Computed values

## Ru2Al3 (space group I4/mmm), interstitial O, another low site, O next to 2 Al and 4 Ru, 1.54 Å from the nearest ideal Al site
r²SCAN results
remark: not checked against measurements
relative energy E_rel with respect to the site most favoured by r2SCAN (O with 3 Al and 1 Ru neighbours, no zero-point correction): 0.11 eV

## gas-phase ligand exchange between HfF4 and Al(CH3)2Cl to form HfClF3 and Al(CH3)2F
ωB97X-D3(BJ) results
298 K reaction entropy at 1 bar: 13.9 J/(mol K)
vibrational zero-point term in ΔrH: 0.1 kJ mol⁻¹

## amorphous SiO2 with 4.1 F per nm², with adsorbed AlCl3, molecular adsorption, coverage 0.69 nm⁻²
rev-vdW-DF2//r2SCAN+rVV10 results
remark: not checked against measurements; one small patch, and a learned potential made the glass; the surface is metastable, as it has a lower form
adsorption energy referenced to half a gas-phase Al2Cl6 molecule: -0.07 eV

## bare Si(100), with buckled dimers (p(2×2)), etch step PF3(g) → F (on 1 Si) + PF2 (on 1 Si) (PF3 breaking its P-F bond), 1.18 nm² cell
transition-state theory on rev-vdW-DF2//r2SCAN+rVV10 results
remark: not checked against measurements; a higher saddle may lie on the way
log10 reaction rate (s⁻¹ per free site, from gas, 1 Torr, 250 °C): 4.0
log10 reaction rate (s⁻¹ per free site, from gas, 1 Torr, 600 °C): 3.2
log10 k (k in s⁻¹, reaction from the adsorbed state, 25 °C): 6.6
log10 k (k in s⁻¹, reaction from the adsorbed state, 250 °C): 9.4
log10 k (k in s⁻¹, reaction from the adsorbed state, 600 °C): 10.9